Na2TlInF6 (sodium thallium indium fluoride) [#146], +3% shear strain between [0001] and [11-20] by HSE06 hybrid DFT → computed smallest direct gap 5.523 eV